Calculated properties

Formula; Space group; Method; Remark; Mixing enthalpy with respect to Imma Ca₃SiO and Imma Ca₃SiS [meV/atom]
Ca₆Si₂SO; C2/m, No. 12; MACE-MPA-0+D3(BJ) (machine-learned potential); doubtful: the cell and its end members may not have kept one structure; 42.13